Calculated properties

(100)-oriented Ga2InN2As surface (Imm2), 6.9 Å thick film by hybrid DFT (HSE06) → E_vac − E_VBM 4.57 eV
Li2O (Pnma), substitutional P impurity at the O site, with 25% phosphorus by r2SCAN+D3(BJ) (remark: doubtful) → total spin moment per cell 0.250 μ_B, largest local magnetic moment (spin contribution) 0.114 μ_B
InNi3Mg2 (P63/mmc) by DFT (r2SCAN) → electronic density of states near the Fermi level (within about 0.4 eV) 0.647 states/eV per atom
Bi3Na4Rb8As (Imm2) by DFT (PBEsol) → atomic volume 40.6 A^3/atom